compound & space group & case & theory & result & experiment \\
\hline
hexagonal InGaSeTe & #187 & phosphorus on the tellurium site, site fraction 1/8 & PBE+D3(BJ) & lattice parameter along the a axis 4.044 Å; lattice parameter c 16.51 Å; ⟨d⟩ from the doped site to its 3 NNs 2.358 Å; relative change in volume per atom -2.393 % & - \\
Li2TaNbO6 & R3 & Sn substituting for Nb, 1 in 4 & DFT-PBEsol & lattice parameter along the a axis 5.222 Å; lattice parameter c 14.17 Å; ⟨d⟩ from the doped site to its 6 NNs 2.080 Å; relative change in volume per atom 0.724 % & - \\
rhombohedral K$_2$CaC$_2$O$_6$ & #166 & barium on the potassium site, site fraction 1/8 & DFT-r2SCAN & lattice parameter along the a axis 5.386 Å; ⟨d⟩ from the doped site to its 9 NNs 2.808 Å & - \\
tetragonal yttrium oxychloride & #129 & zirconium on the yttrium site, site fraction 1/8 & DFT-r2SCAN & lattice parameter along the a axis 3.853 Å; lattice parameter c 6.872 Å; ⟨d⟩ from the doped site to its 4 NNs 2.119 Å; relative change in volume per atom 0.624 % & - \\
Mg2Pb3SnS6 & P3m1 & - & DFT-PBE & lattice parameter along the a axis 4.027 Å; lattice parameter c 20.14 Å & - \\
RuNiGe2 & P21 & - & DFT-PBEsol & lattice parameter along the a axis 4.698 Å; b-axis length 4.759 Å; lattice parameter c 4.739 Å; volumetric mass density 9.560 g cm⁻³; mean nearest-neighbour distance 2.422 Å; β angle of the conventional unit cell 90.10 deg & - \\
cubic MgCdGa$_4$O$_8$ & #216 & - & DFT-PBEsol & lattice parameter along the a axis 8.511 Å & - \\
layered hexagonal aluminum nitride & - & gallium on the aluminum site, site fraction 1/16 & DFT-PBE & lattice parameter along the a axis 3.313 Å; lattice parameter c 4.226 Å; ⟨d⟩ from the doped site to its 5 NNs 2.038 Å; relative change in volume per atom 0.999 % & - \\
scheelite-type lutetium orthovanadate & - & - & DFT-PBE & lattice parameter along the a axis 5.023 Å; lattice parameter c 11.14 Å & - \\
orthorhombic PtAgCuIn & #47 & zinc on the platinum site, dopant: Zn, 12.5% & DFT-r2SCAN & lattice parameter along the a axis 3.947 Å; b-axis length 3.927 Å; lattice parameter c 4.173 Å; ⟨d⟩ from the doped site to its 12 NNs 2.842 Å; relative change in volume per atom 0.253 % & - \\
trigonal GaAl$_5$Sb$_6$ & #156 & - & DFT (LDA) & lattice parameter along the a axis 4.328 Å; lattice parameter c 21.17 Å & - \\
beta-lithium phosphate & - & silicon on the phosphorus site, site fraction 1/4 & DFT-PBE & lattice parameter along the a axis 6.162 Å; b-axis length 5.317 Å; lattice parameter c 4.911 Å; ⟨d⟩ from the doped site to its 4 NNs 1.644 Å; relative change in volume per atom 1.293 % & - \\
monoclinic Mg$_2$C$_2$O$_3$S$_3$ & #5 & - & DFT-PBE & lattice parameter along the a axis 8.144 Å; b-axis length 7.821 Å; lattice parameter c 5.865 Å & - \\
KLiTa2O6 & R3 & Sr substituting for K, 1 in 4 & DFT-PBEsol & lattice parameter along the a axis 5.558 Å; lattice parameter c 13.84 Å; ⟨d⟩ from the doped site to its 12 NNs 2.750 Å; relative change in volume per atom 0.245 % & - \\
orthorhombic RuPtO$_4$ & #65 & - & DFT-PBEsol & lattice parameter along the a axis 6.363 Å; b-axis length 6.364 Å; lattice parameter c 3.136 Å & - \\
khatyrkite (Al$_2$Cu) & - & - & DFT-r2SCAN & lattice parameter along the a axis 5.988 Å; lattice parameter c 4.812 Å & a = 6.052, c = 4.87 Å (tetragonal) \\
GaN & Cmc21 & Al substituting for Ga, under +1.2% of biaxial strain in the (11-20) plane, 1 in 16 & DFT (LDA) & lattice parameter along the a axis 3.124 Å; b-axis length 5.531 Å; lattice parameter c 5.206 Å; ⟨d⟩ from the doped site to its 4 NNs 1.898 Å; relative change in volume per atom -0.269 % & - \\
CdZnSe2 & R3m & - & DFT-PBE & lattice parameter along the a axis 4.208 Å; lattice parameter c 20.79 Å; volumetric mass density 5.247 g cm⁻³; mean nearest-neighbour distance 2.533 Å; separation of the closest pair of atoms 2.474 Å & - \\
tetragonal ZnS (zinc sulfide) & #136 & - & DFT-r2SCAN & lattice parameter along the a axis 6.543 Å; lattice parameter c 3.836 Å; volumetric mass density 3.941 g cm⁻³; mean nearest-neighbour distance 2.304 Å; separation of the closest pair of atoms 2.304 Å & ZnS (phase not stated): density 4.09 g/cm³ (Irtran 2) \\
rhombohedral RuCo$_3$GeSi$_3$ & #146 & platinum on the ruthenium site, site fraction 1/4 & DFT-PBE & lattice parameter along the a axis 6.436 Å; lattice parameter c 8.016 Å; ⟨d⟩ from the doped site to its 13 NNs 2.661 Å; relative change in volume per atom 0.350 % & - \\
monoclinic Mo$_4$S$_7$Se & #6 & bismuth on the molybdenum site (site 3 of 4), site fraction 1/8 & PBE+D3(BJ) & lattice parameter along the a axis 5.667 Å; b-axis length 3.273 Å; lattice parameter c 11.96 Å; ⟨d⟩ from the doped site to its 6 NNs 2.626 Å; relative change in volume per atom 5.001 % & - \\
GeSb2Te4 & R3m & - & r²SCAN+rVV10 & lattice parameter along the a axis 4.248 Å; lattice parameter c 41.99 Å & - \\
La2TiBiO6 & R3 & Sn substituting for Ti, 1 in 4 & DFT-PBEsol & lattice parameter along the a axis 5.949 Å; lattice parameter c 15.55 Å; ⟨d⟩ from the doped site to its 3 NNs 2.043 Å; relative change in volume per atom 1.257 % & - \\
Mo & - & (110) film, about 9 Å thick & DFT-PBE & lattice parameter along the a axis 3.163 Å; b-axis length 4.473 Å; mean nearest-neighbour distance 2.661 Å; vertical height h between the lowest and highest atoms 6.528 Å & - \\